Simulation summary

An ordered monolayer of the carboxylic acid C12H22O2 (R-COOH → RCOO* + H*, R = undec-10-enyl, H* on a surface anion) on unmodified HfO2(001) in the monoclinic phase (3.79 molecules per square nanometre, with 1 in the computational cell) was studied in optB88-vdW on rev-vdW-DF2 geometries (remark: not checked against measurements; the surface may rebuild to a lower form; includes a rearrangement of the surface), where its reaction energy per molecule (from the uncoated surface and the gas, negative if favourable) equals -3.64 eV.

Within rev-vdW-DF2, an ordered monolayer of the amine C10H6F17N (R-NH2 → RNH2*, R = 1H,1H,2H,2H-perfluorodecyl) on adsorbate-free AlN(10-10) (2.59 molecules per square nanometre, with 2 in the computational cell) (remark: not checked against measurements; protons moved, so the layer isn't quite the equation's product) is found to have a reaction energy per molecule (from the uncoated surface and the gas, negative if favourable) of -3.31 eV and a reaction energy per area (from the uncoated surface and the gas, negative if favourable) of -8.6 eV/nm².

An ordered monolayer of the sulfonic acid C12H26O3S (R-SO3H → RSO3* + ½ H2, R = dodecyl) on pristine (111) facet of Pt (5 molecules per square nanometre, with 1 in the computational cell) was studied in optB88-vdW on rev-vdW-DF2 geometries (remark: not checked against measurements; includes a rearrangement of the surface), where its reaction energy per molecule (from the uncoated surface and the gas, negative if favourable) equals -1.87 eV.

Within r²SCAN+rVV10 on rev-vdW-DF2 geometries, an ordered monolayer of the thiol C8H18S (R-SH → RS* + H*, R = octyl, H* on a surface anion) on bare hexagonal La2O3(0001) (2.99 molecules per nm², 2 per cell) (remark: not checked against measurements; includes a rearrangement of the surface) is found to have a reaction energy per molecule (from the uncoated surface and the gas, negative if favourable) of -1.81 eV.

An ordered monolayer of the phosphonic acid C11H25O4P (R-PO(OH)2 → RPO3H* + ½ H2, R = 11-hydroxyundecyl) on pristine (111) facet of Al (3.63 molecules per square nanometre, with 1 in the computational cell) was studied in BEEF-vdW on rev-vdW-DF2 geometries (remark: not checked against measurements; a thicker slab binds a little more weakly), where its reaction energy per molecule (from the uncoated surface and the gas, negative if favourable) equals -2.96 eV.

Within r²SCAN+rVV10 on rev-vdW-DF2 geometries, an ordered monolayer of the carboxylic acid C11H5F17O2 (R-COOH → RCOO* + ½ H2, R = 1H,1H,2H,2H-perfluorodecyl) on Ta-terminated (0001) face of θ-TaN (3.84 molecules per square nanometre, with 2 in the computational cell) (remark: not checked against measurements; the uncoated surface has a lower, rebuilt form; a carboxylate has bent over, and binds through its carbon too) is found to have a reaction energy per molecule (from the uncoated surface and the gas, negative if favourable) of -4.23 eV.

An ordered monolayer of the phosphonic acid C6H7O3P (R-PO(OH)2 → RPO3* + H2, R = phenyl) on pristine (111) facet of Ni (3.85 molecules per square nanometre, with 2 in the computational cell) was studied in rev-vdW-DF2 (remark: not checked against measurements), where its reaction energy per molecule (from the uncoated surface and the gas, negative if favourable) equals -1.17 eV, its reaction energy per area (from the uncoated surface and the gas, negative if favourable) equals -4.5 eV/nm² and its work function of the uncoated surface equals 5.36 eV.

An ordered monolayer of the phosphonic acid C7H9O3P (R-PO(OH)2 → RPO3H* + ½ H2, R = benzyl) on adsorbate-free RuAl(110) (3.19 molecules per square nanometre, with 2 in the computational cell) was studied in r²SCAN+rVV10 on rev-vdW-DF2 geometries (remark: not checked against measurements; r2SCAN+rVV10's magnetism here may be an artefact), where its reaction energy per molecule (from the uncoated surface and the gas, negative if favourable) equals -2.50 eV and its work function of the uncoated surface equals 4.82 eV.

Within r²SCAN+rVV10 on rev-vdW-DF2 geometries, an ordered monolayer of the sulfonic acid C4H10O3S (R-SO3H → RSO3* + ½ H2, R = butyl) on bare Ag(111) (3.97 molecules per nm², 2 per cell) (remark: not checked against measurements) is found to have a reaction energy per molecule (from the uncoated surface and the gas, negative if favourable) of -1.39 eV and a work function of the uncoated surface of 4.55 eV.

An ordered monolayer of the alkyne C12H5F17 (R-C≡CH → RCC* + ½ H2, R = 1H,1H,2H,2H-perfluorodecyl) on bare TiN(100) (2.8 molecules per nm², 1 per cell) was studied in rev-vdW-DF2 (remark: not checked against measurements), where its reaction energy per molecule (from the uncoated surface and the gas, negative if favourable) equals -0.98 eV, its reaction energy per area (from the uncoated surface and the gas, negative if favourable) equals -2.7 eV/nm² and its work function of the uncoated surface equals 3.20 eV.

An ordered monolayer of the carboxylic acid C19H38O2 (R-COOH → RCOO* + H*, R = octadecyl, H* on a surface anion) on bare rutile SnO2(110) (2.33 molecules per nm², 1 per cell) was studied in rev-vdW-DF2 (remark: not checked against measurements; sensitive to the slab's thickness), where its reaction energy per molecule (from the uncoated surface and the gas, negative if favourable) equals -3.88 eV and its reaction energy per area (from the uncoated surface and the gas, negative if favourable) equals -9.0 eV/nm².

An ordered monolayer of C6H6O (R-OH → RO* + ½ H2, R = phenyl) on pristine (100) facet of Cu (5.26 molecules per square nanometre, with 2 in the computational cell) was studied in BEEF-vdW on rev-vdW-DF2 geometries (remark: not checked against measurements), where its reaction energy per molecule (from the uncoated surface and the gas, negative if favourable) equals -0.23 eV and its work function of the uncoated surface equals 4.74 eV.

Within BEEF-vdW on rev-vdW-DF2 geometries, an ordered monolayer of the thiol C4H10S (R-SH → RS* + ½ H2, R = butyl) on pristine (110) facet of Nb (3.72 molecules per square nanometre, with 2 in the computational cell) (remark: not checked against measurements) is found to have a reaction energy per molecule (from the uncoated surface and the gas, negative if favourable) of -2.69 eV and a work function of the uncoated surface of 4.68 eV.

Within r²SCAN+rVV10 on rev-vdW-DF2 geometries, an ordered monolayer of the carboxylic acid C13H26O2 (R-COOH → RCOO* + H*, R = dodecyl, H* on a surface anion) on bare wurtzite ZnO(10-10) (3.98 molecules per nm², 2 per cell) (remark: not checked against measurements) is found to have a reaction energy per molecule (from the uncoated surface and the gas, negative if favourable) of -3.15 eV.

An ordered monolayer of the alcohol C8H18O (R-OH → RO* + ½ H2, R = octyl) on bare Ir(111) (4.49 molecules per nm², 2 per cell) was studied in optB88-vdW on rev-vdW-DF2 geometries (remark: not checked against measurements; a thicker slab probably binds a little more strongly), where its reaction energy per molecule (from the uncoated surface and the gas, negative if favourable) equals -0.88 eV.

An ordered monolayer of the amine C8H19N (R-NH2 → RNH2*, R = octyl) on pristine (111) facet of Au (3.92 molecules per square nanometre, with 2 in the computational cell) was studied in BEEF-vdW on rev-vdW-DF2 geometries (remark: not checked against measurements; without the herringbone reconstruction; not every molecule is bonded to the surface), where its reaction energy per molecule (from the uncoated surface and the gas, negative if favourable) equals -0.64 eV.

Within optB88-vdW on rev-vdW-DF2 geometries, an ordered monolayer of the sulfonic acid C8H18O3S (R-SO3H → RSO3* + H*, R = octyl, H* on a surface anion) on β-Ga2O3, clean (010) surface (4.37 molecules per square nanometre, with 3 in the computational cell) (remark: not checked against measurements; the uncoated surface has a lower, rebuilt form) is found to have a reaction energy per molecule (from the uncoated surface and the gas, negative if favourable) of -3.69 eV.

An ordered monolayer of the carboxylic acid C8H8O2 (R-COOH → RCOO* + H*, R = benzyl, H* on a surface anion) on adsorbate-free GaN(10-10) (4.06 molecules per square nanometre, with 2 in the computational cell) was studied in rev-vdW-DF2 (remark: not checked against measurements), where its reaction energy per molecule (from the uncoated surface and the gas, negative if favourable) equals -3.49 eV and its reaction energy per area (from the uncoated surface and the gas, negative if favourable) equals -14.1 eV/nm².

Within r²SCAN+rVV10 on rev-vdW-DF2 geometries, an ordered monolayer of the sulfonic acid C6H6O3S (R-SO3H → RSO3* + H*, R = phenyl, H* on a surface anion) on bare rutile GeO2(110) (2.8 molecules per square nanometre, with 1 in the computational cell) (remark: not checked against measurements; sensitive to the slab's thickness) is found to have a reaction energy per molecule (from the uncoated surface and the gas, negative if favourable) of -3.00 eV.

Within rev-vdW-DF2, an ordered monolayer of the amine C18H39N (R-NH2 → RNH2*, R = octadecyl) on pristine (111) facet of Pd (4.36 molecules per square nanometre, with 2 in the computational cell) (remark: not checked against measurements; r2SCAN+rVV10's magnetism here may be an artefact) is found to have a reaction energy per molecule (from the uncoated surface and the gas, negative if favourable) of -2.36 eV, a reaction energy per area (from the uncoated surface and the gas, negative if favourable) of -10.3 eV/nm² and a work function of the uncoated surface of 5.57 eV.

An ordered monolayer of the alcohol C18H38O (R-OH → RO* + H*, R = octadecyl, H* on a surface anion) on adsorbate-free MgO(100) (3.79 molecules per square nanometre, with 1 in the computational cell) was studied in optB88-vdW on rev-vdW-DF2 geometries (remark: not checked against measurements; protons moved, so the layer isn't quite the equation's product), where its reaction energy per molecule (from the uncoated surface and the gas, negative if favourable) equals -2.80 eV.

An ordered monolayer of the carboxylic acid C7H6O2 (R-COOH → RCOO* + H*, R = phenyl, H* on a surface anion) on adsorbate-free RuO2(110) (2.55 molecules per square nanometre, with 1 in the computational cell) was studied in optB88-vdW on rev-vdW-DF2 geometries (remark: not checked against measurements; r2SCAN+rVV10's magnetism here may be an artefact; without spin, though the layer may be magnetic), where its reaction energy per molecule (from the uncoated surface and the gas, negative if favourable) equals -3.08 eV.

Within r²SCAN+rVV10 on rev-vdW-DF2 geometries, an ordered monolayer of the thiol C4H10S (R-SH → RS* + ½ H2, R = butyl) on bare ZrN(100) (4.77 molecules per nm², 1 per cell) (remark: not checked against measurements) is found to have a reaction energy per molecule (from the uncoated surface and the gas, negative if favourable) of -2.33 eV and a work function of the uncoated surface of 2.28 eV.

Within r²SCAN+rVV10 on rev-vdW-DF2 geometries, an ordered monolayer of the thiol C11H24S (R-SH → RS* + ½ H2, R = undecyl) on bare Rh(111) (4.6 molecules per nm², 2 per cell) (remark: not checked against measurements) is found to have a reaction energy per molecule (from the uncoated surface and the gas, negative if favourable) of -3.03 eV and a work function of the uncoated surface of 5.25 eV.

An ordered monolayer of the carboxylic acid C12H25NO2 (R-COOH → RCOO* + H*, R = 11-aminoundecyl, H* on a surface anion) on bare rutile TiO2(110) (3.49 molecules per square nanometre, with 2 in the computational cell) was studied in optB88-vdW on rev-vdW-DF2 geometries (remark: not checked against measurements; sensitive to the slab's thickness; protons moved, so the layer isn't quite the equation's product), where its reaction energy per molecule (from the uncoated surface and the gas, negative if favourable) equals -3.10 eV.

Within optB88-vdW on rev-vdW-DF2 geometries, an ordered monolayer of the carboxylic acid C5H10O2 (R-COOH → RCOO* + ½ H2, R = butyl) on bare WC(0001), ending in W (5.47 molecules per square nanometre, with 2 in the computational cell) (remark: not checked against measurements; a carboxylate has bent over, and binds through its carbon too) is found to have a reaction energy per molecule (from the uncoated surface and the gas, negative if favourable) of -2.58 eV.

An ordered monolayer of the silanetriol C4H12O3Si (O-H* + R-Si(OH)3 → O-Si(OH)2R* + H2O, R = butyl) on 4H-SiC(0001):OH, with a 1:1 ratio of OH to top-layer Si atoms (4.88 molecules per square nanometre, with 2 in the computational cell) was studied in optB88-vdW on rev-vdW-DF2 geometries (remark: not checked against measurements; on the hexagonally stacked one of this polytype's two terraces; the silanes aren't cross-linked), where its reaction energy per molecule (from the uncoated surface and the gas, negative if favourable) equals -0.32 eV.

Within BEEF-vdW on rev-vdW-DF2 geometries, an ordered monolayer of the phosphonic acid C6H7O3P (R-PO(OH)2 → RPO3H* + H*, R = phenyl, H* on a surface anion) on bare tetragonal SrTiO3(001), TiO2-ended (4.95 molecules per square nanometre, with 3 in the computational cell) (remark: not checked against measurements; not every molecule is bonded to the surface; protons moved, so the layer isn't quite the equation's product) is found to have a reaction energy per molecule (from the uncoated surface and the gas, negative if favourable) of -2.03 eV.

Within r²SCAN+rVV10 on rev-vdW-DF2 geometries, an ordered monolayer of the thiol C7H8S (R-SH → RS* + H*, R = benzyl, H* on a surface anion) on unmodified WO3(001) in the monoclinic phase (1.84 molecules per square nanometre, with 1 in the computational cell) (remark: not checked against measurements; protons moved, so the layer isn't quite the equation's product) is found to have a reaction energy per molecule (from the uncoated surface and the gas, negative if favourable) of -1.26 eV.